formula	symmetry	system	functional	remark	result
YVO4	I41/amd	neutral V vacancy, 36-atom cell, from the pure elements	PBEsol	-	defect formation enthalpy ΔH_f 12.2 eV
InSn	-	film with its surfaces parallel to the (010) planes, about 10 Å thick ({110} on the underlying cubic axes), with Tl for the outermost In	WC	-	workfunction 3.6 eV
K2TaSbO6	P4/mmm, tetragonal	N substitutional on O (next to 1 Sb and 1 Ta), 16.7% N	HSE06	doubtful: the cell's symmetry or starting geometry may have kept it from a lower structure	calculated E_LUMO − E_HOMO 0.000 eV
YInGa2O6	R3, rhombohedral	neutral Y on the In site, 40-atom cell, from the pure elements	PBE	-	defect formation enthalpy ΔH_f -4.6 eV